r2SCAN run on ScZr2Zn (space group Cm) finished: lightness in the CIE L*a*b* color space = 80, CIELAB red-green coordinate a* = 0.00, b* coordinate in CIELAB colour space = 1, CIE 1976 a,b chroma = 1
r²SCAN+rVV10 run on La4Ca2As3N2 (space group I4/mmm, tetragonal) finished: lightness in the CIE L*a*b* color space = 62, CIELAB red-green coordinate a* = 2, b* coordinate in CIELAB colour space = -5, CIE 1976 a,b chroma = 6
r2SCAN run on GaCo2Ge2 (space group P-3m1, trigonal) finished: lightness in the CIE L*a*b* color space = 74, CIELAB red-green coordinate a* = 1, b* coordinate in CIELAB colour space = 5, CIE 1976 a,b chroma = 5
r2SCAN run on Al5Rh2La (space group Immm, orthorhombic) finished: lightness in the CIE L*a*b* color space = 78, CIELAB red-green coordinate a* = -1, b* coordinate in CIELAB colour space = 5, CIE 1976 a,b chroma = 5
r2SCAN run on AuZr3Hf3Sb2 (space group P-62m, hexagonal) finished: lightness in the CIE L*a*b* color space = 78, CIELAB red-green coordinate a* = -3, b* coordinate in CIELAB colour space = 5, CIE 1976 a,b chroma = 5
r2SCAN run on InZnY (space group Imm2, orthorhombic) finished: lightness in the CIE L*a*b* color space = 75, CIELAB red-green coordinate a* = 1, b* coordinate in CIELAB colour space = 3, CIE 1976 a,b chroma = 4
r2SCAN run on MoCrCo (space group Imma) finished: lightness in the CIE L*a*b* color space = 83, CIELAB red-green coordinate a* = 1, b* coordinate in CIELAB colour space = 2, CIE 1976 a,b chroma = 2
r2SCAN run on ScRh5Al4 (space group P4/mmm) finished: lightness in the CIE L*a*b* color space = 73, CIELAB red-green coordinate a* = 4, b* coordinate in CIELAB colour space = 1, CIE 1976 a,b chroma = 4
r2SCAN run on TiNb5C4 (space group C2/m) finished: lightness in the CIE L*a*b* color space = 76, CIELAB red-green coordinate a* = 1, b* coordinate in CIELAB colour space = 2, CIE 1976 a,b chroma = 2
r2SCAN run on BiGa2Au2 (space group I4/mmm, tetragonal) finished: lightness in the CIE L*a*b* color space = 88, CIELAB red-green coordinate a* = -1, b* coordinate in CIELAB colour space = 1, CIE 1976 a,b chroma = 1
r2SCAN run on Al4Au3Ca2Si (space group P-4m2, tetragonal) finished: lightness in the CIE L*a*b* color space = 79, CIELAB red-green coordinate a* = 4, b* coordinate in CIELAB colour space = 4, CIE 1976 a,b chroma = 6
r2SCAN run on YPdPt2 (space group P4/mmm) finished: lightness in the CIE L*a*b* color space = 79, CIELAB red-green coordinate a* = -1, b* coordinate in CIELAB colour space = -1, CIE 1976 a,b chroma = 2
r2SCAN run on V3HfC2As2 (space group P3m1, trigonal) finished: lightness in the CIE L*a*b* color space = 76, CIELAB red-green coordinate a* = -1, b* coordinate in CIELAB colour space = 7, CIE 1976 a,b chroma = 7
r2SCAN run on HfZrPd3 (space group C2/m) finished: lightness in the CIE L*a*b* color space = 69, CIELAB red-green coordinate a* = 4, b* coordinate in CIELAB colour space = -1, CIE 1976 a,b chroma = 4
r2SCAN run on Al3AgSc4 (space group I4/mmm, tetragonal) finished: lightness in the CIE L*a*b* color space = 78, CIELAB red-green coordinate a* = 2, b* coordinate in CIELAB colour space = 3, CIE 1976 a,b chroma = 4
r2SCAN run on CaHf2Rh3 (space group P4/mmm) finished: lightness in the CIE L*a*b* color space = 70, CIELAB red-green coordinate a* = 7, b* coordinate in CIELAB colour space = 10, CIE 1976 a,b chroma = 12
r2SCAN run on Co5TaTi4 (space group P4/mmm, tetragonal) finished: lightness in the CIE L*a*b* color space = 75, CIELAB red-green coordinate a* = 1, b* coordinate in CIELAB colour space = -4, CIE 1976 a,b chroma = 4
r2SCAN run on Zn4CuPd3La2 (space group P-4m2, tetragonal) finished: lightness in the CIE L*a*b* color space = 82, CIELAB red-green coordinate a* = -3, b* coordinate in CIELAB colour space = 10, CIE 1976 a,b chroma = 10
r2SCAN run on Au2Sr2Ba (space group P4/mbm, tetragonal) finished: lightness in the CIE L*a*b* color space = 80, CIELAB red-green coordinate a* = -2, b* coordinate in CIELAB colour space = 16, CIE 1976 a,b chroma = 16
r2SCAN run on NiMoZr4 (space group F-43m, cubic) finished: lightness in the CIE L*a*b* color space = 80, CIELAB red-green coordinate a* = 1, b* coordinate in CIELAB colour space = 1, CIE 1976 a,b chroma = 1
r2SCAN run on Mo3W2Nb3 (space group Immm, orthorhombic) finished: lightness in the CIE L*a*b* color space = 81, CIELAB red-green coordinate a* = 2, b* coordinate in CIELAB colour space = -2, CIE 1976 a,b chroma = 2
r2SCAN run on YSe (space group P6_3/mmc, hexagonal) finished: lightness in the CIE L*a*b* color space = 82, CIELAB red-green coordinate a* = -2, b* coordinate in CIELAB colour space = 21, CIE 1976 a,b chroma = 21
r2SCAN run on PtNi3La2Sb4 (space group P-4m2, tetragonal) finished: lightness in the CIE L*a*b* color space = 75, CIELAB red-green coordinate a* = 0.00, b* coordinate in CIELAB colour space = 5, CIE 1976 a,b chroma = 5
r2SCAN run on IrRh4Fe5 (space group P4/mmm, tetragonal) finished: lightness in the CIE L*a*b* color space = 79, CIELAB red-green coordinate a* = 1, b* coordinate in CIELAB colour space = -3, CIE 1976 a,b chroma = 3